PBEsol0 run on In2Sc2YN5 [Imm2, #44], (010) slab, 9.2 Å thin film finished: calculated band-gap energy = 2.7 eV
LAK run on Ga3AlP2As2 [Pm, #6] finished: calculated band-gap energy = 1.8 eV
r2SCAN+D3(BJ) run on rhombohedral molybdenum disulphide, 2D sheet, 4-layer-thick film finished: calculated band-gap energy = 1.0 eV
DFT-PBEsol run on InAl5P3As3 [Cm, #8], (010) slab, 17.9 Å thin film finished: calculated band-gap energy = 0.9 eV
PW91 run on Si3C [Pmn21, #31], (100) slab, 5.0 Å thin film finished: calculated band-gap energy = 0.0 eV
HSE06@PBE run on YGaO3 [R-3c] finished: calculated band-gap energy = 5.8 eV
HSE06@PBE run on SrCsICl2 [P4mm, #99] finished: calculated band-gap energy = 5.4 eV
PBE0@PBE run on MgSn3O4 [I4mm], sheet, 2 layers finished: calculated band-gap energy = 2.8 eV
DFT-PBEsol run on MoWCrO9 [P2/m, #10] finished: calculated band-gap energy = 0.0 eV
DFT (LDA) run on AlTiZr2Hf2N6 [C2, #5] finished: calculated band-gap energy = 0.0 eV
DFT-PBE run on indium phosphide, (110) slab, 8.4 Å thin film finished: calculated band-gap energy = 1.2 eV [measured: bulk InP (zincblende, F-43m): band gap 1.34 eV (300 K, direct)]
PBE0@PBE run on SiCO4 [Cc, #9], (010) slab, 7.8 Å thin film finished: calculated band-gap energy = 8.5 eV